Q: What does harmonic transition-state theory on optB88-vdW//rev-vdW-DF2 give for the reaction Hf(CH3O)(MeCp)2(CH3)(NH2)* → Hf(CH3O)(MeCp)2(NH2)* + CH3* on Hf/N-terminated HfN(100) (remark: the same calculation in rev-vdW-DF2 missed its lab check on barriers; only an estimate, as no saddle converged)?
A: The log10 of the forward rate coefficient in s⁻¹ at 200 °C is 3.4, the log10 of the forward rate coefficient in s⁻¹ at 300 °C is 5.1, the log10 of the forward rate coefficient in s⁻¹ at 400 °C is 6.3 and the log10 of the reverse rate constant in s⁻¹ at 300 °C, per site at unit coverages is -5.4.

Task: estimate the harmonic transition-state theory on rev-vdW-DF2 result for the reaction Ru(CH3)Cp(CO)2* → RuCp(CO)2* + CH3* on Ru(0001) precovered with 7.5 CO per nm² (1.59 nm² cell) (remark: this method missed its lab check on clean surfaces' barriers; may be too fast, as any rise to the separated fragments isn't counted).
Answer: log10 of the forward rate coefficient in s⁻¹ at 200 °C 8.6, log10 of the forward rate coefficient in s⁻¹ at 300 °C 9.4, log10 of the forward rate coefficient in s⁻¹ at 400 °C 9.9 and base-10 logarithm of the reaction probability per incident gas molecule at 300 °C, if not blocked by the layer 0.0